Calculated properties

Crystal & Space group & System & Method & Remark & Result \\
\hline
lanthanum titanium aluminum carbide La₃Ti₃Al₂C₂ & Fmmm & - & r2SCAN meta-GGA & - & avg. distance from La to its 2 NNs 2.636 angstrom \\
Tl₃VSeS₃ & R3m & - & HSE06 hybrid DFT & - & calculated electronic band gap 2.55 eV \\
SnSi3 & P2/m & on the lattice of GeSi3 & DFT (PBEsol) & - & calculated electronic band gap 0.00 eV \\
lanthanum iron germanide LaFeGe₃ & I4mm & (001)-plane biaxial strain: -1.5% & DFT (PBEsol) & - & density of states within about 0.2 eV of the Fermi energy 0.474 states/eV per atom; E_strain 5.307 meV/atom; direction-averaged in-plane stress σip (positive for tension) -3.220 GPa \\
La-Pt-Zn compound LaPt₄Zn & F4̄3m & - & N12 & - & V/N 18.1 Å³ per atom \\
Ac₄N₂S₃ & C2/m & - & DFT (PBEsol) & without LO-TO splitting & ω_max(Γ) 526 cm-1 \\
SrGaB₂S₆ & R3̄ & - & HSE06 hybrid DFT & - & E_form -0.66 eV atom⁻¹ \\
double perovskite LiLa₂NbO₆ & - & (001)-plane biaxial strain: -0.5% & r2SCAN meta-GGA & - & calculated minimum direct band gap 4.054 eV \\
Al₂In₂NP₃ & Cm & - & PBE0 & - & ΔE_mix vs. Cm In₄NP₃ and Cm Al₄NP₃ 52.97 meV/atom \\
tin zinc telluride SnZnTe₂ & R3m & pressurized to 1 GPa & GLLB-SC & - & calculated electronic band gap 0.43 eV \\
MgCN₂ & R3̄m & under uniaxial strain of -0.8% in the [112̄0] direction & HSE06 hybrid DFT & - & calculated electronic band gap 5.08 eV \\
TiMo₃Se₂Te₆ & P3m1 & under uniaxial strain of +2% in the [11̄00] direction & r2SCAN+rVV10 & - & unit-cell parameter a 3.577 angstrom; c 27.54 angstrom; density 6.938 g cm⁻³; average nearest-neighbor distance ⟨dNN⟩ 2.669 angstrom; minimum first-shell distance around Ti 2.535 angstrom; longest Ti–neighbour distance in the first coordination sphere 2.798 angstrom \\